DFT results

* O vacancy with 2 of its neighboring O swapped for 2 N, near the a-HfO₂/a-In₂O₃ interface, 1.3 Å into the amorphous In2O3 from interface 1: TASK (remark: one site in one model; the glass itself may hold the carrier; the defect moves or rebonds away from this site; an unsure charge correction; the same calculation in HSE06 missed its lab check) transition level above valence band of amorphous In2O3 (+6/+5) 1.06 eV, transition level above valence band of amorphous In2O3 (+5/+2) 1.17 eV